crystal & symmetry & system & method & remark & result \\
\hline
AlInSc4N6 & Amm2 & - & PBEsol & - & conduction-band effective mass 0.31 mₑ \\
Cd2SeTe & P-4m2 & [001] axis strained by -2.25%, remaining dimensions unchanged & HSE06 & - & calculated minimum vertical band gap 1.399 eV; strain energy per atom 3.289 meV atom⁻¹; uniaxial stress (tension positive) -1.305 GPa \\
Sn2ZnMgAs4 & I-4 & - & r2SCAN & doubtful & lattice thermal conductivity parallel to c (300 K) 13.18 W/(m K) \\
Pb3SeTe2 & P-3m1 & - & PBE0 & - & volume per atom 32.7 Å3/atom \\
Ga2Ca3P4 & C2/c & - & PBEsol & - & lowest q = 0 optical phonon frequency ν_opt (minus sign if imaginary) 77.28 cm^-1 \\
Ga3AlSi2O10 & Pnn2 & - & r2SCAN & - & volume per atom 11.4 Å3/atom \\
CdAs2 & Pna2_1 & - & PBEsol & - & lowest q = 0 optical phonon frequency ν_opt (minus sign if imaginary) 39.48 cm^-1; lattice thermal conductivity (κ_xx + κ_yy + κ_zz)/3 at 300 K 4.357 W/(m K); isotopically pure lattice thermal conductivity κ_pure at 300 K, averaged over x, y and z 4.387 W/(m K) \\
W2CrMo3 & Amm2 & - & PET-OMat-S (machine-learned potential) & - & bulk elastic modulus 258 GPa \\